Calculations on epsilon-OTi with AM05 (remark: doubtful: the average over energy may be far from the value at the Fermi level itself, and can even change the other way) yield a N(E) within ~0.2 eV of E_F of 0.169 states/eV per atom.

With GGA-PBEsol, we obtain for MnFe7 [I4/mmm] (+3.6% shear strain between [100] and [001]) a net magnetization of 1.96 μB per atom.

Calculations on InP2S6Tl [P21] with r²SCAN yield a hole effective mass m_h* harmonically averaged over directions of 1.402 m_e.

With N12, we obtain for FeH6Rb3 [Fm-3m] a volume per atom of 15.7 Å^3/atom.

With rev-vdW-DF2, we obtain for LuSe5 [Cmcm] (at a pressure of 3 GPa) a volume per atom of 24.3 Å^3/atom.

Calculations on Br2GeI2Rb2 [I4/mmm] with GGA-PBEsol yield a Debye temperature derived from elastic moduli of 129.4 K.

Calculations on GaIn4N5 [I-4m2] with GGA-PBEsol yield a C44 of 86.65 GPa, a Hill-averaged Poisson ratio of 0.318, a theoretical Vickers hardness (H_v, empirical model) of 8.950 GPa, a polycrystalline P-wave velocity of 5.709 km s⁻¹, a S-wave velocity of the polycrystalline material of 2.950 km s⁻¹ and a Debye temperature derived from elastic moduli of 402.3 K.

Calculations on Fe3Ni2Pt [P3m1] with GGA-PBEsol yield a crystallographic density D_x of 11.12 g/cm³, an average nearest-neighbour interatomic distance of 2.510 Å, a lattice constant a of 2.576 Å, a cell length c of 12.47 Å and an average nearest-neighbor distance at the 12-coordinate Fe site of 2.568 Å.

With GGA-PBEsol, we obtain for AsCdCs2H [P21/m] an effective mass of electrons of 0.37 m_e.

Calculations on Co2NiO3 [P-3m1] with SevenNet-l3i5 (machine-learned potential) (remark: not the ground state; doubtful: it relaxed to a cell whose proportions differ from the given one's by over 8%) yield a bulk modulus B_0 of 138 GPa.

With GGA-PBEsol, we obtain for BaO6SrZr2 [P4/mmm] a volume per atom of 14.4 Å^3/atom.

With MS-B86bl, we obtain for MnRh3Sc2 [Cmmm] a net magnetization of 0.75 μB per atom.

Calculations on AlBiO3 [C2/m] (biaxial ε_∥ = +2%, (001) plane) with r²SCAN+D3(BJ) yield a computed bandgap energy of 2.93 eV.

Calculations on Sn6Ge5Si5 [P3m1] with GFN1-xTB (tight binding) yield a C44 of 20.72 GPa, a Hill-averaged Poisson ratio of 0.337, a theoretical Vickers hardness (H_v, empirical model) of 3.411 GPa, a polycrystalline P-wave velocity of 4.383 km s⁻¹, a S-wave velocity of the polycrystalline material of 2.172 km s⁻¹ and a Debye temperature derived from elastic moduli of 243.9 K.

With GGA-PBEsol, we obtain for Ti2Au3 [Cmcm] a volume per atom of 16.4 Å^3/atom.

With PET-OMAD-S (machine-learned potential), we obtain for Pb4SSe2Te [F222] (+3% biaxial strain in the (110) plane) an energy difference ΔE with respect to the unstrained lattice of 12.50 meV per atom and an avg. in-plane stress (+ = tension) of 2.198 GPa.

With PET-OMAD-S (machine-learned potential), we obtain for Ag3Rh2 [R-3m] (at a pressure of 4 GPa) a volume per atom of 14.9 Å^3/atom.

Calculations on Ti2TaMo5 [P42/mmc] with r²SCAN yield a volume per atom of 15.9 Å^3/atom.

Calculations on HgMg4SSe4 [R3m] with HSE06 yield a heat of formation of -1.21 eV per atom.

With MGGAC, we obtain for CCa2IrZn [P4/mmm] a N(E) within ~0.2 eV of E_F of 0.423 states/eV per atom.

Calculations on Ag2PbSnO4 [P-6m2] with PET-OMAD-S (machine-learned potential) yield a volume per atom of 16.5 Å^3/atom.

With r²SCAN, we obtain for CoMo2 [I4/mcm] a C33 of 459.0 GPa, a C44 of 135.3 GPa, a Hill-averaged Poisson ratio of 0.313, a polycrystalline P-wave velocity of 6.614 km s⁻¹, a S-wave velocity of the polycrystalline material of 3.452 km s⁻¹ and a Debye temperature derived from elastic moduli of 479.0 K.

Calculations on Br4Cs2I2Ti [C2/m] (same cell size and shape as Rb2TiBr4I2) with LDA yield a computed smallest direct gap of 1.085 eV.

With r²SCAN, we obtain for MnNi6Rh [Fmmm] a N(E) within ~0.2 eV of E_F of 0.786 states/eV per atom, a degree of spin polarisation around E_F of -54.31 % and a largest atomic spin magnetic moment of 3.646 Bohr magnetons.